Computed values

With PET-OMat-S (machine-learned potential), we obtain for RuCo5 (Cmmm, no. 65) a formation energy of 0.12 eV per atom.
With HISS, we obtain for Ca2SnPbAsP (P4mm) (+2% biaxial strain in the (001) plane) a calculated band gap of 0.00 eV.
With DFT-r2SCAN, we obtain for Cs2SbF6 (Fm-3m, no. 225) a formation energy of -2.74 eV per atom.
With DFT-r2SCAN, we obtain for CdSc2SnO6 (R3, no. 146) (-1% [0001] uniaxial strain) an onset of strong absorption (10 per μm) of 4.494 eV, a reflectance at 589 nm of 12.80 %, a refractive index at 589 nm of 2.115, an extinction coefficient at 589 nm of 0.000, a refractive index at 193 nm of 2.526 and an extinction coefficient at 193 nm of 1.299.
Calculations on Ga5AlP2Sb4 (C2, no. 5) (-2.4% biaxial strain parallel to (001)) with DFT-HSE06 yield a calculated band gap of 1.24 eV.
Calculations on RbCaRhF6 (F-43m, no. 216) with PET-MAD-S 1.6 (machine-learned potential) yield a volume of 14.0 Å³ per atom.
With DFT-PBEsol, we obtain for BeZn3S3Se (P3m1) a formation energy of -0.81 eV per atom.
Calculations on BaSrCa2Te8 (P422) with SevenNet-l3i5 (machine-learned potential) yield a formation energy of -1.14 eV per atom.